Simulation summary

1. AlZn4Sc (C2/m, monoclinic): r²SCAN average volume per atom 15.8 Å³/atom
2. MnLiP2S6 (C2/c, monoclinic): r²SCAN+rVV10 shifted to the HSE06 gap calculated blueshift of the absorption onset from the bandgap 0.07 eV, direct-transition absorption onset at α = 10 × 10⁴ cm⁻¹ 2.41 eV, 589 nm absorption coefficient due to k-conserving transitions 3.8 per μm, η_max of an ideal 0.5 μm thick solar cell (direct transitions only) 19.4 %
3. Sn2CuPtLa (P21/m, monoclinic): r²SCAN average volume per atom 22.1 Å³/atom
4. Sr2RuO4 (I41/acd): HSE calculated lowest direct bandgap 1.11 eV
5. Zn2HgTe3 (Cc, monoclinic): r²SCAN+rVV10 DOS effective mass m_d* of the conduction band 0.078 m₀, CB effective density of states at room temperature 5.5e+17 per cm³, ΔE to next CB 0.51 eV, effective mass of holes 0.51 m₀, m*_DOS,h 1.2 m₀, effective density of states in the valence band at room temperature 3.2e+19 per cm³
6. PtCo3Te8 (C2/m, monoclinic): r²SCAN+rVV10 number of 3d electrons per cobalt atom in filled states 8.0, centroid of the occupied Co 3d PDOS (E_F = 0) -1.62 eV, number of 5d electrons per platinum atom in filled states 8.9, centroid of the occupied Pt 5d PDOS (E_F = 0) -4.11 eV, number of 5s electrons per tellurium atom in filled states 1.9, centroid of the occupied Te 5s PDOS (E_F = 0) -11.58 eV
7. Pt3RhV12 (Pmmm, orthorhombic): r²SCAN DOS(E_F) 1.06 per eV per atom
8. AlSc3B4 (Pmmm, orthorhombic): r²SCAN CIELAB lightness L* 71, color coordinate a* -3, CIELAB b* 0.00, metric chroma C*_ab 3
9. Rb6PoO6 (R-3): r²SCAN hole effective mass in the ab plane 9.1 m₀, hole effective mass along the c axis 16 m₀
10. GaIn3Mg (P-1, triclinic): r²SCAN number of 4p electrons per gallium atom in filled states 2.3, centroid of the occupied Ga 4p PDOS (E_F = 0) -3.23 eV
11. Li3InB2O6 (P21/c, monoclinic): r²SCAN calculated band gap 4.27 eV
12. PaCeNa2S4 (P2/m, monoclinic): r²SCAN minimum Pa–S interatomic distance 2.80 angstrom, minimum Ce–S interatomic distance 2.87 angstrom, minimum Na–S interatomic distance 2.91 angstrom
13. AlAu4Mn2Mg (P4/mmm, tetragonal): r²SCAN V_zz(Mg) -0.14 ×10²¹ V/m², quadrupole asymmetry parameter for magnesium 0.00, abs(C_Q) for Mg 0.675 MHz, highest Mg NQR frequency 0.202 MHz, V_zz(Al) 0.28 ×10²¹ V/m², quadrupole asymmetry parameter for aluminum 0.00
14. BaSeS (Cccm, orthorhombic): r²SCAN+rVV10 K_0 45 GPa
15. SnP2O7 (P21/c, monoclinic), recoil-free γ-ray resonance absorption by tin-119: r²SCAN δ_IS (Sn, rel. to CaSnO3 or SnO2) -0.32 mm/s, Mössbauer quadrupole splitting of tin 0.05 mm/s, V_zz(Sn) -0.57 ×10²¹ V/m², quadrupole asymmetry parameter for tin 0.41
16. GaZnGd (P63/mmc, hexagonal): r²SCAN plasma energy ħω_p 4.09 eV, root-mean-square Fermi velocity 4.91 ×10⁵ m/s, product of resistivity and mean free path 16.0 ×10⁻¹⁶ Ω m², minimum plasma frequency 3.75 eV, Drude plasma energy (maximum over directions) 4.68 eV, resistivity scaling figure of merit ρλ for the best axis 11.5 ×10⁻¹⁶ Ω m²
17. La2GeSe (Pmmn, orthorhombic): r²SCAN+rVV10 number of 5d electrons per lanthanum atom in filled states 2.0, number of 4f electrons per lanthanum atom in filled states 0.1, centroid of the occupied La 4f PDOS (E_F = 0) -1.41 eV, number of 4s electrons per germanium atom in filled states 1.4, centroid of the occupied Ge 4s PDOS (E_F = 0) -7.11 eV, number of 4p electrons per germanium atom in filled states 3.1
18. Ga3PtCa2 (Cm, monoclinic): r²SCAN elastic constant C11 97.6 GPa, elastic constant C12 46.0 GPa, elastic constant C13 44.3 GPa, elastic constant C22 135 GPa, elastic constant C23 47.0 GPa, elastic constant C33 104 GPa
19. CuYCaSe3 (P21/m, monoclinic): r²SCAN V_zz(Cu) 1.24 ×10²¹ V/m², quadrupole asymmetry parameter for copper 0.37, abs(C_Q) for Cu 6.60 MHz, highest Cu NQR frequency 3.37 MHz
20. Al3Pd2Co (P4/mmm, tetragonal): r²SCAN formation enthalpy -0.76 eV/atom
21. Al7Y12Ge (I4/mcm, tetragonal): r²SCAN number of 4d electrons per yttrium atom in filled states 2.0, centroid of the occupied Y 4d PDOS (E_F = 0) -1.47 eV, number of 3p electrons per aluminum atom in filled states 2.5, centroid of the occupied Al 3p PDOS (E_F = 0) -1.44 eV, number of 4s electrons per germanium atom in filled states 1.4, centroid of the occupied Ge 4s PDOS (E_F = 0) -8.48 eV
22. Ti6CO3N2 (C2/m): r²SCAN CIELAB lightness L* 85, color coordinate a* -2, CIELAB b* 4, metric chroma C*_ab 5
23. AlZn2Hf2 (Cmmm, orthorhombic): r²SCAN (ρλ)_max (worst transport axis) 27.1 ×10⁻¹⁶ Ω m²
24. Cu2CsICl2 (P21/m, monoclinic): r²SCAN+rVV10 elastic constant C11 25.2 GPa, elastic constant C12 18.3 GPa, elastic constant C13 14.3 GPa, elastic constant C22 30.3 GPa, elastic constant C23 18.8 GPa, elastic constant C33 22.5 GPa
25. Mn2NiSe3 (P21/m, monoclinic): r²SCAN+rVV10 elastic constant C11 53.2 GPa, elastic constant C12 22.0 GPa, elastic constant C13 21.4 GPa, elastic constant C22 107 GPa, elastic constant C23 22.4 GPa, elastic constant C33 92.9 GPa
26. Au4Ba3Sb4 (Immm, orthorhombic): r²SCAN+rVV10 optical reflectivity R at 450 nm 39 %, optical reflectivity R at 550 nm 41 %, optical reflectivity R at 633 nm 42 %, optical reflectivity R at 650 nm 43 %
27. RhRuO4 (Cmmm): r²SCAN wavelength at the reflectance minimum 540 nm, reflectivity at the dip wavelength 26 %
28. CaNi2Sn2 (C2/m), 119Sn Mössbauer spectrum: r²SCAN δ_IS (Sn, rel. to CaSnO3 or SnO2) 1.85 mm/s, Mössbauer quadrupole splitting of tin -1.56 mm/s, V_zz(Sn) 17.9 ×10²¹ V/m², quadrupole asymmetry parameter for tin 0.56
29. AlZr2Sc3 (Cmmm, orthorhombic): r²SCAN DOS(E_F) 0.78 per eV per atom
30. InZn11Pd (C2/m, monoclinic): r²SCAN CIELAB lightness L* 92, color coordinate a* -1, CIELAB b* 0.00, metric chroma C*_ab 1
31. RhLaSbO (P4/nmm, tetragonal): r²SCAN energy width ΔE of the hyperbolic window 0.44 eV, average imaginary part of the interband relative permittivity (800–2500 nm) 6.8
32. Ga3MgCa2 (Cm, monoclinic): r²SCAN optical reflectivity R at 450 nm 59 %, optical reflectivity R at 550 nm 60 %, optical reflectivity R at 633 nm 60 %, optical reflectivity R at 650 nm 59 %